Computed values

DFT-PBEsol run on SnCdS₃ (R32, no. 155), +1.5% shear strain between [0001] and [11-20] finished: energy relative to the unstrained cell = 0.284 meV/atom, shear stress = 0.274 GPa
PET-MAD-S 1.6 (machine-learned potential) run on Ag5LiF6 (P-3m1), -3% biaxial strain in the (0001) plane finished: energy relative to the unstrained cell = 5.008 meV/atom, mean in-plane stress, positive in tension = -2.195 GPa
PET-MAD-S 1.6 (machine-learned potential) run on Ge2Si3 (C2/m), +1% biaxial strain in the (001) plane finished: energy relative to the unstrained cell = 2.072 meV/atom, mean in-plane stress, positive in tension = 1.524 GPa
PET-OMat-S (machine-learned potential) run on Al₂Ga₃In₃As₈ (P3m1, no. 156), -1.2% biaxial strain in the (0001) plane finished: energy relative to the unstrained cell = 2.896 meV/atom, mean in-plane stress, positive in tension = -1.538 GPa